Crystal	System	Theory	Remark	Mean Born effective charge of N along a [e]	Mean Born effective charge of N along b [e]	Mean Born effective charge of N along c [e]
perovskite-type BaTiO3 in which niobium replaces 1 of the titanium atoms and nitrogen replaces 1 of the oxygen atoms in 8 formula units	zero-stress geometry with Cm symmetry, lowest-energy atomic arrangement found, axes chosen so that a_pc ≤ b_pc ≤ c_pc	PBEsol on r2SCAN+rVV10 geometries	not checked against measurements	-2.14	-2.14	-5.63